Computed values

crystal & symmetry & method & remark & result \\
\hline
amorphous Y0.7P0.3O1.8 on 4H-SiC & - & r²SCAN with hybrid band edges & a learned potential made the glass & valence-band offset ΔE$_{v}$ (hole barrier) 2.29 eV \\
KF (100) on cubic GaN (110) & - & r²SCAN+rVV10 with HSE06 band edges & - & VBO (film − the substrate) -3.78 eV; CBO (film − the substrate) 1.62 eV \\
hexagonal Co (0001)/Ge$_{2}$Sb$_{2}$Te$_{5}$ (0001) stack & - & r²SCAN+rVV10 & this method failed a lab check: work of separation & interface separation energy 1.32 J m⁻² \\
P63/mcm Ti5Si3(10-10) on Cmc21 Si2N2O(110) & - & r²SCAN+rVV10 with HSE06 band edges & this method failed a lab check: a barrier's change between two metals on one substrate & Schottky barrier Φ$_{n}$ 2.97 eV; Schottky barrier Φ$_{p}$ 3.68 eV \\
Pnma SnSe(100) on Fmmm Cs2P3(111), fit 2 & - & r²SCAN+rVV10 & - & interface separation energy 0.371 J m⁻²; minimum interfacial distance 2.99 Å; interfacial dipole 1.15 eV \\
Mo0.25W0.75S2 on PtSe2 & - & r²SCAN+rVV10 & - & E$_{bind}$ 15.9 meV/Å^2; d$_{interlayer}$ 3.43 Å; interfacial dipole 0.0223 eV \\
CaTi$_{2}$O$_{4}$ (001)/Cu (110) stack, lattice match 4 & - & r²SCAN+rVV10 & - & interface separation energy 1.69 J m⁻²; minimum interfacial distance 2.63 Å; work function of the film minus that of the substrate -1.75 eV \\
single-layer SnS$_{2}$ contacted by Bi (0001) & - & r²SCAN+rVV10 & - & work of separation without relaxation 0.314 J m⁻²; out-of-plane spacing between the 2D layer and the electrode 3.17 Å; work function Φ of the contact 3.99 eV; vacuum-level shift ΔE$_{vac}$ upon sheet adsorption 1.14 eV \\
cubic GeTe (100) on InGaO$_{3}$ (11$\bar{2}$0) & - & r²SCAN+rVV10 with HSE06 band edges & - & VBO (film − the substrate) 3.29 eV; CBO (film − the substrate) 0.278 eV \\
FeAl$_{3}$Si$_{2}$ (001)/RbDyO$_{2}$ (0001) interface & - & r²SCAN+rVV10 with HSE06 band edges & this method failed a lab check: a barrier's change between two metals on one substrate; 4f levels left out & Schottky barrier Φ$_{n}$ 4.32 eV; Schottky barrier Φ$_{p}$ 0.715 eV \\
AlAsO$_{4}$ (0001) on ZrS$_{2}$ (0001) & - & r²SCAN+rVV10 with HSE06 band edges & - & VBO (film − the substrate) -1.64 eV; CBO (film − the substrate) 2.92 eV \\
Nb$_{6}$C$_{5}$ (11$\bar{1}$)/BaGeO$_{3}$ (001) stack, lattice match 2 & - & r²SCAN+rVV10 & - & minimum interfacial distance 2.12 Å; interfacial dipole 2.04 eV \\
R3c LiTaO3(11-20) on R-3 ZnPdF6(11-20) & - & r²SCAN+rVV10 & - & interface separation energy 1.27 J m⁻²; minimum interfacial distance 1.87 Å; interfacial dipole -0.835 eV \\
Sr (0001)/Cs$_{2}$HgO$_{2}$ (001) interface & - & r²SCAN+rVV10 with HSE06 band edges & this method failed a lab check: a barrier's change between two metals on one substrate & Schottky barrier Φ$_{n}$ 0.0714 eV; Schottky barrier Φ$_{p}$ 3.34 eV \\
1L-CaI$_{2}$/1L-ZrNCl & - & r²SCAN+rVV10 with HSE06 band edges & this method failed a lab check: barrier for holes & VBO (bottom layer − the top layer) -0.338 eV \\
I-42d AgInS2(101) on C2/c Ba2ZnO3(010) & - & r²SCAN+rVV10 & - & interface separation energy 0.738 J m⁻²; minimum interfacial distance 2.02 Å; interfacial dipole 2.51 eV \\
I-42m Cu2CdGeTe4(110) on F-43m BN(110) & - & r²SCAN+rVV10 with HSE06 band edges & - & VBO (film − the substrate) 2.65 eV; CBO (film − the substrate) -2.61 eV \\
titanium vanadium germanide (Ti$_{3}$V$_{2}$Ge$_{3}$) & P6$_{3}$/mcm & r2SCAN meta-GGA & - & crystal density 6.35 g cm⁻³; energy relative to competing phases -29 meV/atom; cohesion energy 5.06 eV per atom; DOS at the Fermi level 0.43 per eV per atom \\
I4/mmm Ba2ZrO4(001) on P63mc InN(11-20) & - & r²SCAN+rVV10 & - & interface separation energy 1.82 J m⁻²; minimum interfacial distance 2.26 Å; interfacial dipole -3.21 eV \\
Pmmn RuB2(001) on Fm-3m ZrO2(111), fit 2 & - & r²SCAN+rVV10 & this method failed a lab check: work of separation & interface separation energy 1.33 J m⁻² \\
Y$_{3}$TaO$_{7}$ (100) on BaSnO$_{3}$ (110) & - & r²SCAN+rVV10 with HSE06 band edges & - & VBO (film − the substrate) 0.986 eV; CBO (film − the substrate) 3.47 eV \\
Ba2HfO4 & I4/mmm & r2SCAN meta-GGA & - & average volume per atom 16.7 A^3/atom \\
K$_{2}$S$_{3}$ (100) on Li$_{3}$NbO$_{4}$ (110) & - & r²SCAN+rVV10 with HSE06 band edges & - & VBO (film − the substrate) 2.22 eV; CBO (film − the substrate) -0.895 eV \\
Pa-3 PtAs2(110) on Pnma SnS(100) & - & r²SCAN+rVV10 & - & interface separation energy 0.710 J m⁻²; minimum interfacial distance 2.31 Å; interfacial dipole 0.606 eV \\